First-principles data

| compound | space group | method | electron band mass [m_e] |
|---|---|---|---|
| ordered Cs0.5Rb0.5Cl3 | P2/m, No. 10 | r2SCAN+rVV10 | 1.80 |
| Na6TiBr8 | R-3m, No. 166 | r2SCAN+U+rVV10 | 11.00 |
| Ca3InN3 | P6_3/m, No. 176 | DFT-r2SCAN | 0.25 |
| NaTbSnCl6 | P-31c, No. 163 | r2SCAN+rVV10 | 1.30 |
| Cs2LiScAs2 | Ibam, No. 72 | r2SCAN+rVV10 | 0.66 |
| Ba2InNbO6 (barium indium niobate) | P4/mmm, No. 123 | DFT-r2SCAN | 0.50 |
| CsCO3 | P2_1/c, No. 14 | DFT-r2SCAN | 16.00 |
| CuPtF6 | Cc, No. 9 | DFT-r2SCAN | 12.00 |
| Zr(SeO3)2 | P-3m1 | r2SCAN+rVV10 | 1.10 |
| LuCl3 (lutetium chloride) | C2/m, No. 12 | r2SCAN+rVV10 | 1.20 |
| Y2NBr3 | C2/m, No. 12 | r2SCAN+rVV10 | 1.40 |
| C16H11Cl3O5 | P-1, No. 2 | r2SCAN+rVV10 | 2.90 |